Simulation summary

Ru1 Te2, (010) film, approximately 13 Å thick | PBEsol | calculated Eg: 0.00 eV